Calculations on the loss of one H atom from adsorbed CHCHCHCHCO to the Rh(111) surface, leaving CCHCHCHCO* and H* with RPBE//rev-vdW-DF2 yield an activation energy (E$_a$) relative to the adsorbed reactant state of 0.63 eV.
With RPBE//rev-vdW-DF2, we obtain for the reaction Ru(CH2CHCHCH2)(PhEt)* → Ru(PhEt)* + CH2CHCHCH2* on Ru(0001) precovered with 7.5 H per nm² (1.59 nm² cell, PhEt: ethylbenzene) (remark: the barrier may be far too high, as the path may not begin at the reactant's lowest pose; DFT didn't follow the whole path) an activation energy (E$_a$) relative to the adsorbed reactant state of 1.33 eV, a transition-state energy relative to the gas-phase reactant of 1.09 eV and a TS energy shift, covered minus clean surface, gas-referenced of 0.62 eV.